When Sr2TiGeO6 in Fm-3m (on the lattice of Sr2HfGeO6) is calculated with DFT (LDA), the electron band mass is 0.46 m_0.
When Ga3B3N5As in Cm (uniaxial strain ∥ [100]: +1.6%) is calculated with DFT-PBE, the electron band mass is 0.35 m_0.